DFT results

We ran LDA on sulfur on the boron site (9-fold site) in NbRuB [P-62m, hexagonal] (11.1% S) and found that its density of states within about 0.4 eV of the Fermi energy is 0.488 states/eV per atom.
When a neutral Pd-on-Pb antisite in Pd6ZnPb [P4/mmm] (32-atom cell) is calculated with r²SCAN, the density of states within about 0.4 eV of the Fermi energy is 0.846 states/eV per atom.
We ran GGA-PBE on an isolated sheet of AlNbTe4 and found that its density of states within about 0.4 eV of the Fermi energy is 0.419 states/eV per atom.
When CoB [Pnma] is calculated with r²SCAN+rVV10, the density of states within about 0.4 eV of the Fermi energy is 0.290 states/eV per atom.
When a neutral platinum vacancy in NiAs-type PtBi (32-atom cell) is calculated with LDA, the density of states within about 0.4 eV of the Fermi energy is 0.464 states/eV per atom.
We ran GGA-PBE on Zr2Au3In3 [P-4m2, tetragonal] and found that its density of states within about 0.4 eV of the Fermi energy is 0.654 states/eV per atom.
When a neutral Sc vacancy in ScCd3 [P63/mmc] (24-atom cell) is calculated with GGA-PBE, the density of states within about 0.4 eV of the Fermi energy is 0.605 states/eV per atom.
When CoNiAl2 [P4/mmm, tetragonal] is calculated with revPBE, the density of states within about 0.4 eV of the Fermi energy is 0.555 states/eV per atom.
We ran LDA on a neutral oxygen vacancy (next to 3 Cu and 1 Zn) in CuZnO2 [P3m1, trigonal] (36-atom cell) and found that its density of states within about 0.4 eV of the Fermi energy is 0.545 states/eV per atom.
We ran GGA-PBE on A15 V3Ga [Pm-3n, cubic] (remark: doubtful) and found that its density of states within about 0.4 eV of the Fermi energy is 1.464 states/eV per atom and its spin polarization ratio near the Fermi energy is -6.75 %.
We ran GGA-PBEsol on CoAuAs2S2 [P2_1, monoclinic] and found that its density of states within about 0.4 eV of the Fermi energy is 0.521 states/eV per atom.
When Nb is calculated with GGA-PBEsol, the density of states within about 0.4 eV of the Fermi energy is 1.403 states/eV per atom.
We ran GGA-PBE on Al2Cu [P-3m1, trigonal] and found that its density of states within about 0.4 eV of the Fermi energy is 0.271 states/eV per atom.
When a neutral selenium vacancy (6-fold site) in Ti3Se4 [P6_3/m, hexagonal] (28-atom cell) is calculated with GGA-PBEsol, the density of states within about 0.4 eV of the Fermi energy is 0.665 states/eV per atom.
When PtCuAl4 [I422, tetragonal] is calculated with revPBE, the density of states within about 0.4 eV of the Fermi energy is 0.372 states/eV per atom.
We ran GGA-PBE on a neutral Te vacancy (site 3 of 3) in monoclinic NbTe2 [C2/m] (27-atom cell) and found that its density of states within about 0.4 eV of the Fermi energy is 0.527 states/eV per atom.
We ran GGA-PBE on oxygen on the nitrogen site in a sheet of Y2BNBr2 (1 in 4) and found that its density of states within about 0.4 eV of the Fermi energy is 0.264 states/eV per atom.
We ran GGA-PBE on tin on the gallium site in SrGaAl2Si [P-3m1, trigonal] (1 in 8) and found that its density of states within about 0.4 eV of the Fermi energy is 0.318 states/eV per atom.
We ran r²SCAN on Ru3Ni [P-6m2] (under +1% of biaxial strain in the (0001) plane) and found that its density of states within about 0.4 eV of the Fermi energy is 1.039 states/eV per atom.
When molybdenum on the tantalum site in Ta2VC3 [C2/m, monoclinic] (1 in 10) is calculated with GGA-PBEsol, the density of states within about 0.4 eV of the Fermi energy is 0.432 states/eV per atom.
When MgAl5 [C2/m, monoclinic] is calculated with BLYP, the density of states within about 0.4 eV of the Fermi energy is 0.406 states/eV per atom.
We ran r²SCAN on CuSn3O4 [Pmm2, orthorhombic] and found that its density of states within about 0.4 eV of the Fermi energy is 0.212 states/eV per atom.
We ran GGA-PBEsol on cobalt on the nickel site in FeNiB2 [Amm2, orthorhombic] (1 in 6) and found that its density of states within about 0.4 eV of the Fermi energy is 0.467 states/eV per atom, its spin polarization ratio near the Fermi energy is -7.38 %, its net spin magnetisation per cell is 5.927 Bohr magnetons and its largest on-site spin moment is 1.089 Bohr magnetons.
We ran LDA on vanadium on the titanium site in TiNiSi [P4/nmm, tetragonal] (12.5% V) and found that its density of states within about 0.4 eV of the Fermi energy is 0.674 states/eV per atom.